[HSE06 ΔSCF on r²SCAN+rVV10 geometries] amorphous Al2O3 with 7.2 F per nm², Mg atom (bonded to 6 C, and to 2 F of the surface) of intact adsorbed MgCp2, coverage 0.90 per nm² (remark: its lab check passed, but had no case like this; one small patch, and a learned potential made the glass; the surface is metastable, as it has a lower form; partly dissociated, with a bond stretched by over 18%; its calibration, in a metal, may not carry over; a bond of the surface opens): EB(Mg 2p3/2) (adsorbate-free surface E_vac = 0, calibrated to one experimental line) = 57.68 eV
[PBEsol on HSE06 geometries] alpha-quartz germanium dioxide in P3121, Hf-for-Ge substitution adjacent to a Si-for-Ge substitution (Hf_Ge–Si_Ge), charge +1, spin 1/2, about C1 symmetry, nucleus: O with 1 Si at 1.69 Å and 1 Hf at 2.10 Å, with the most spin (remark: HSE06, which gave the structure, may spread the hole too far): isotropic ¹⁷O HFCC = -15.4 MHz, electron–nuclear dipolar coupling constant T for ¹⁷O (A∥ = A_iso + 2T) = -62.7 MHz, ¹⁷O quadrupole coupling constant = -5.39 MHz, atomic spin population (Voronoi partitioning) = 0.424 electrons
[BEEF-vdW on rescaled rev-vdW-DF2 geometries] one Sb atom filling a single Ti vacancy 0.2 Å beneath the Si/Ti-terminated (0001) facet of Ti5Si3 (remark: the same calculation in rev-vdW-DF2 missed its lab check on pure metals; not fully relaxed): E_subst for Sb replacing Ti, with μ(Sb) = E(SbH3, gas) − (3/2)E(H2, gas) and μ(Ti) = E(solid Ti) per atom = -1.14 eV, E_seg (vs. equivalent site 5.1 Å deep, negative when this site is preferred) = -2.43 eV
[RPBE on r²SCAN geometries] NbN in P-6m2, Ag migration by the interstitial mechanism (remark: not checked against measurements; a lower, disordered structure isn't counted): barrier to migration parallel to the (001) plane = 1.35 eV, migration barrier in all three dimensions = 2.08 eV, solution energy at the highest saddle point, relative to bulk Ag = 14.24 eV
[DFT-r2SCAN] tetragonal (P42/nmc) HfO2 doped with Sr on 3.12% of the cation sites, with compensating vacancies on 1.56% and uncompensated vacancies on 3.12% of the O sites, stress-free, one quasi-random Hf31SrO61 cell (remark: not checked against measurements; the tetragonal cell is distorted, and is tetragonal only on average): calculated E_gap (counting any defect levels) = 1.25 eV
[DFT-HSE06] aluminum nitride (AlN), As-for-N substitution (As_N), net spin 1 μB at charge +1 and 0 μB at charge 0: transition level ε(0/+) measured from the VBM = 1.24 eV, transition level ε(0/+) measured down from the CBM = 4.35 eV
[transition-state theory on r²SCAN+rVV10] isolated Pt adatom on the bare ZrN(100) surface (remark: this method missed its lab check on barriers; the program warned about an electronic state): adatom hop rate per path along the easy diffusion direction at 25 °C = 6e+07 s⁻¹, adatom hop rate per path along the easy diffusion direction at 100 °C = 4.6e+08 s⁻¹, adatom hop rate per path along the easy diffusion direction at 250 °C = 4.6e+09 s⁻¹, adatom hop rate per path along the easy diffusion direction at 400 °C = 1.7e+10 s⁻¹
[PBEsol ΔSCF on r²SCAN geometries] zinc-blende ZnSe in F-43m, Al on Zn's site next to N on Se's site, charge 0, atom: Al with 1 N at 1.85 Å and 3 Se at 2.48 Å, part of the defect (remark: such values missed their lab check, which had only other elements): Al 2p core-level binding energy shift relative to substitutional Al on the Zn site in charge state +1 = -0.56 eV
[HSE06-D3//r²SCAN+rVV10] InMe3 adsorbed on bare amorphous HfO2, coverage 0.84 per nm², intact (remark: not checked against measurements; one small patch, and a learned potential made the glass; at best metastable, as a reacted form is lower in r2SCAN+rVV10): adsorption energy (negative if bound) = -1.87 eV
[rev-vdW-DF2] the reaction Ni(CH2CHCH2)(Cp)* → Ni(CH2CHCH2)* + (Cp)* on Ni/Si-terminated NiSi(111) precovered with 3.5 CH3 per nm², 1.16 nm² cell (remark: this method missed its lab check on clean surfaces' barriers; the layer rearranges into a higher form than its reference, and a lower one may exist; the barrier may be far too high, as the path may not begin at the reactant's lowest pose): forward barrier Ea,fwd, referenced to the adsorbed reactant = 0.67 eV
[r²SCAN+rVV10] reconstructed NH2-bearing α-cristobalite SiO2(101) carrying 0.6 adsorbed HF per nm², 1.63 nm² cell (remark: the surface is metastable, as it has a lower form): no. of broken back bonds (whole cell) = 0
[HSE06 at r²SCAN's lattice] zinc-blende GaAs in F-43m, B on Ga's site next to O on As's site, charge -1, Cs symmetry, local vibrational mode: the 2nd highest of 4: vibrational wavenumber in the harmonic approximation using a cell with 64 sites and a single k point = 574 cm⁻¹
[PBE0-D3(BJ)//ωB97X-D3(BJ)] the gas-phase ligand exchange Rh(C2H4)2(acac) + AlCl3 → Rh(C2H4)2Cl + Al(acac)Cl2, acac: acetylacetonate (remark: not checked against measurements): enthalpy of the singlet transition state for step 2 of 2 relative to the separated reactants at 298 K = -138.4 kJ mol⁻¹
[HSE06 ΔSCF on r²SCAN geometries] amorphous gallium-zinc oxide (1:5 Ga:Zn), O atom (neighbours Ga at 1.82 Å (which has 3 O), Ga at 1.88 Å (4 O), Zn at 2.05 Å (4 O); 2.54 Å from the defect) at an O vacancy holding one H (charge +1; as H on metal; the missing O was bonded to 1 Ga and 3 Zn; nearest metals Ga at 1.8 Å, Zn at 2.1 Å, Zn at 2.6 Å, Zn at 2.8 Å and Ga at 3.2 Å) (remark: not checked against measurements; a learned potential made the glass; without the cell's charged background, about 0.2 eV higher per unit of positive charge): ΔBE(O 1s) relative to the O mean in the defect-free film = 0.62 eV
[LAK on r²SCAN geometries] amorphous In-Ga-Zn oxide (In:Ga:Zn = 1:3:6), Ga atom (bonded to 4 O at 1.82 to 1.91 Å), defect-free, quenched sample 6 (remark: such values missed their lab check; a learned potential made the glass): ⁷¹Ga quadrupolar coupling constant C_Q = 18.6 MHz
[DFT-PBEsol] titanium disilicide (TiSi2) in Fddd, randomly distributed Cl_Si substitutional defects, 11.9 per 100 lattice sites, or 18% of the Si sites: typical nearest-neighbor distance d(Cl–Cl) = 2.87 Å, typical separation of Cl from its nearest Ti neighbour = 2.45 Å, typical separation of Cl from its nearest Si neighbour = 2.71 Å, typical nearest-neighbor distance d(Ti–Ti) = 3.12 Å, typical separation of Ti from its nearest Si neighbour = 2.55 Å, typical nearest-neighbor distance d(Si–Si) = 2.46 Å
[DFT-HSE06] an O vacancy with added N near the interface of SiO2 on Si(001) (model 3), 5.6 Å into the amorphous SiO2 from interface 1 (remark: one site in one model; shallow levels aren't counted): Fermi-level-independent charge state within the band gap of Si = -1 e
[r²SCAN+rVV10] short-circuited TiN(111)/Al0.67Sc0.33N(0001)/TiN(111) capacitor with a wurtzite film and Ti-terminated electrodes, 8 cation planes thick, ordered alloy with zigzag chains of the rarer cation, rock-salt TiN strained to fit the film, single domain, with Mg in place of all the outermost cations at its top interface, polarized away from the top interface, at the interface that the polarization points away from (remark: not checked against measurements; the electrode is strained by up to 5.6%): N_contacts/A for N(film)–Ti(electrode) = 25.3 per nm², d_min(N_film–Ti_electrode) = 1.87 Å, average length of interfacial contacts between N atoms of the film and Ti atoms of the electrode = 2.10 Å, N_contacts/A for Mg(film)–Ti(electrode) = 36.2 per nm², d_min(Mg_film–Ti_electrode) = 2.71 Å, average length of interfacial contacts between Mg atoms of the film and Ti atoms of the electrode = 3.19 Å
[transition-state theory with Eckart tunneling on ωB97M-V//ωB97X-D3(BJ)] gas-phase ligand-exchange reaction Ti(CH3)2Cl2 + Al(CH3)3 → Ti(CH3)3Cl + Al(CH3)2Cl (remark: not checked against measurements; a lower saddle may exist; overstated, as the saddle lies below the reactants): log10(k∞/cm³ molecule⁻¹ s⁻¹) at 100 °C = -12.1, log10(k∞/cm³ molecule⁻¹ s⁻¹) at 200 °C = -12.7, log10(k∞/cm³ molecule⁻¹ s⁻¹) at 300 °C = -13.1, log10(k∞/cm³ molecule⁻¹ s⁻¹) at 400 °C = -13.3
[harmonic transition-state theory on RPBE//rev-vdW-DF2] reaction Co(iPr-amd)2* → Co(CH3CH(CH3)NC(CH2)NCH(CH3)CH3)(iPr-amd)* + H* on Si-terminated CoSi2(111) precovered with 2.0 N(CH3)2 per nm², 1.49 nm² cell, iPr-amd: N,N'-diisopropylacetamidinate (remark: may be too fast, as any rise to the separated fragments isn't counted; may be bound too weakly, as this method favours another spin): common logarithm of the reaction probability per surface collision from the gas phase at 300 °C, layer blocking not included = -33.7
[DFT-PBEsol] bixbyite In2O3 in Ia-3, Be on In's site, C2-symmetric In site, charge +3, Be relaxed off the site: on-site force constant of Be along the softest direction = 10.4 eV/Å², intermediate principal value of the onsite force-constant tensor Φii of the beryllium atom = 14.6 eV/Å², maximum principal value of the onsite force-constant tensor Φii of the beryllium atom = 17.7 eV/Å²
[r²SCAN+rVV10//rev-vdW-DF2] SiH3CH3 on CH3O-covered, Si-terminated NbSi2(10-12) (CH3O coverage 7.8 nm⁻²), 1.53 nm² cell (remark: a rough estimate, and no saddle; the path's top lies elsewhere): adlayer penetration energy, referenced to the gas-phase molecule = 0.42 eV
[LAK] N-for-O substitution in the amorphous HfO2 layer of an Ru(0001)-electrode stack, 4.9 Å from the electrode's outer plane at interface 1, in the amorphous HfO2, at a site bonded to 3 Hf, 10.5×10¹³ per cm² (remark: one site in one model): stable charge state for EF at the electrode Fermi level = -1 e, ΔN_Bader of the electrode due to the defect (positive for electrons gained) = -0.41, net atomic charge of N from Bader analysis = -1.74 e
[r²SCAN+rVV10] antipolar orthorhombic (Pbca) HfO2 with Be on 3.12% of the cation sites and compensating vacancies on 1.56% of the O sites, clamped to the polar phase's (001) plane at 0% biaxial strain, in its own lowest orientation, one quasi-random Hf31BeO63 cell: volume/cation = 32.91 Å³, mean in-plane stress (tensile positive) = 0.7 GPa
[rev-vdW-DF2] the reaction Ir(C2H4)2(Cp)* → Ir(C2H4)(Cp)* + C2H4* on Ir(211) precovered with 1.6 (Cp) per nm², 1.82 nm² cell (remark: this method missed its lab check on clean surfaces' barriers; an adsorbate's ring lies on the surface, and has nearly left its metal): forward barrier Ea,fwd, referenced to the adsorbed reactant = 0.43 eV
[DFT-PBEsol] OH-terminated monoclinic ZrO2(001) (7.5 bridging OH nm⁻²), band of the Hf-Cl stretch of Cl bonded to Hf (2 modes per cell) at the reacting site after the step O-H* + HfCl4 → O-HfCl3* + HCl, 1.1 nm² cell (remark: not checked against measurements; the product may have lower forms; less sure, as it couples to atoms that were held): infrared intensity per cell for polarization perpendicular to the surface = 21 km/mol
[DFT-PBEsol] Ru in P63/mmc, randomly placed Ga atoms on Ru sites, 3.1 per 100 lattice sites: rms displacement u_rms of atoms from their lattice sites = 0.02 Å, peak principal strain w.r.t. the perfect crystal of equal volume, any cell, error up to 2 percentage points = 0.2 %
[DFT-HSE06] cubic boron nitride, C-for-B substitution adjacent to a vacant N site (C_B–Va_N), charge +1, spin 1/2, about C3v symmetry: net spin magnetization summed over all B sites = 0.31 electrons, net spin magnetization summed over all C sites = 0.56 electrons, net spin magnetization summed over all N sites = 0.13 electrons
[DFT-HSE06] Cu2O in Pn-3m, Cl on O's site, net spin 0 μB at charge +1 and 1 μB at charge 0 (remark: it has rearranged away from the named sites; one charge is never the lowest (negative U); one vibration describes it poorly; from an extrapolated curve; such barriers missed their lab check, and real ones can be far lower): Marcus activation energy for electron capture by the defect in charge state +1 = 0.02 eV, Marcus activation energy for hole capture by the defect in charge state 0 = 0.05 eV
[DFT-r2SCAN] silicon (Si) in Fd-3m, Ni dopant replacing Si at the Frank partial bounding an intrinsic stacking fault, Burgers vector 1/3⟨111⟩, line along ⟨110⟩, fault plane (111), core structure: 5/7 ring, with every atom fourfold, one defect per 15.4 Å of line (remark: this method missed its lab check): binding energy to the dislocation (positive = attractive) for a mid-gap Fermi level, charge state 0 at the core and -1 in the bulk = 1.96 eV, dislocation binding energy of the defect with charge 0, positive if attractive = 1.92 eV, dislocation binding energy of the defect with charge -1, positive if attractive = 1.85 eV
[r²SCAN-D4//ωB97X-D3(BJ)] gas-phase ion-pair formation e⁻ + AsH(NEtMe)2 → AsH(NEtMe)⁻ + NEtMe⁺ (rearranged) + e⁻ (remark: not checked against measurements): thermochemical threshold at 0 K = 6.49 eV
[DFT-PBEsol] (Ca, Ti)-codoped w-Al0.67Sc0.33N with Ca on 8.33% and Ti on 8.33% of cation sites, stress-free, one quasi-random Al24Sc16Ti4Ca4N48 cell (remark: the same calculation in r2SCAN+rVV10 missed its lab check; functionals disagree widely): kt² = 36.0 %